Simulation summary

Q: What does HSE06 hybrid DFT give for an N vacancy near the interface of Si3N4 on the polar faces of Al0.25Ga0.75N (1.5 Å into the amorphous Si3N4 from interface 1, the metal face, (0001), of Al0.25Ga0.75N against Si3N4, total charge +1, reaction: the N vacancy + H2 → 2 H on its cations) (remark: one path at one site in one model; the bonds that change differ from those named; not checked against measurements)?
A: The forward barrier is 0.67 eV, the reverse barrier is 1.01 eV and the reaction energy (final less initial state) is -0.35 eV.